DFT results

Compound; Symmetry; System; Method; Remark; Result; observed
GaAlN₂; P3m1; -; PBE0@PBE; -; computed lowest direct bandgap 4.556 eV; -
Al₅NP₄; Imm2; -; GFN1-xTB (tight binding); without LO-TO splitting; top zone-centre optical mode 471 cm^-1; -
CrNbCN; R3m; -; GGA-PBEsol; -; magnetic moment 0.45 μ_B/atom; -
Ni2GeSi; Pmc21; -; GGA-PBEsol; -; V/N 12.5 Å³ per atom; -
Mn₆Co₁₆Ge₇; Fm3̄m; -; GGA-PBE; -; a 11.35 Å; -
Nb₅N₆; P6₃/mcm; -; GGA-PBEsol; -; computed band gap 0.00 eV; -
YCr3ZnO8; P3m1; -; PBE+U; -; V/N 12.0 Å³ per atom; -
beta-Si₃N₄; -; +2.25% biaxial strain in the (11-20) plane; GFN1-xTB (tight binding); -; computed lowest direct bandgap 5.202 eV; unstrained Si3N4 (c (cubic), Fd-3m): band gap 4.8 eV